Simulation summary

We ran DD-RSH-CAM on yttrium incorporated on the carbon sublattice in 4H-SiC (on the 2a site with 4 Si neighbours at a mean 1.89 Å) (remark: this method missed its lab check) and found that its (+1/−1) defect level above the top of the valence band is 2.66 eV and its (+1/−1) defect level below the bottom of the conduction band is 0.68 eV.
When silicon incorporated on the nitrogen sublattice in wurtzite AlN in P6_3mc (net spin 3 μB at charge +2 and 2 μB at charge +1) is calculated with DD-r2SCAN (remark: the spin is unsure), the (+2/+1) defect level above the top of the valence band is 2.13 eV and the (+2/+1) defect level below the bottom of the conduction band is 4.51 eV.